Simulation summary

According to DFT (PBEsol), In<sub>2</sub>GeSiO<sub>7</sub> [Cm, no. 8] (+0.75% uniaxial strain along [100]) has a cell length a of 6.650 Å, a cell length b of 8.749 Å, a unit-cell edge length c of 4.840 Å, a volumetric mass density of 5.337 g/cc, an average nearest-neighbour interatomic distance of 1.763 Å and a shortest O nearest-neighbour distance of 1.615 Å.
According to DFT (PBE), NaLaSi<sub>4</sub> [Pmmm, no. 47] has an average volume per atom of 21.6 Å³/atom.
At the DFT-LDA level, SnGePb<sub>14</sub> [P-4m2, no. 115] (remark: doubtful) shows a DOS within ~0.4 eV of E<sub>F</sub> of 0.227 states/eV per atom.
According to rVV10, GeBi<sub>3</sub>SbTe<sub>7</sub> [P3m1, no. 156] (-2.25% biaxial strain in the (0001) plane) (remark: doubtful) has an effective mass of electrons of 0.11 m₀.
At the GFN1-xTB (tight binding) level, ZrTi<sub>3</sub>O<sub>8</sub> [Immm, no. 71] (+1% biaxial strain in the (001) plane) (remark: doubtful) shows an effective mass of electrons of 1.55 m₀.
At the bond-order (force field) level, ZnCdTe2 [R3m] (+0.75% biaxial strain in the (0001) plane) shows an average volume per atom of 31.0 Å³/atom.
According to SCAN, Y<sub>2</sub>AlVO<sub>7</sub> [Cm, no. 8] (remark: doubtful: it includes the strain energy of another functional's geometry) has a formation energy of -3.44 eV per atom.
At the GFN1-xTB (tight binding) level, NbW<sub>2</sub>MoSe<sub>8</sub> [P-6m2, no. 187] (-4.5% biaxial strain in the (0001) plane) shows a DOS within ~0.4 eV of E<sub>F</sub> of 0.318 states/eV per atom, an E(ε) − E(0) of 41.81 meV atom⁻¹ and a mean in-plane stress (negative in compression) of -8.306 GPa.